Simulation summary

the study of doping limits (r²SCAN+rVV10, against HSE06's band edges) run on lithium niobite (LiNbO₂) finished: n-type doping limit below the conduction band minimum = 0.39 eV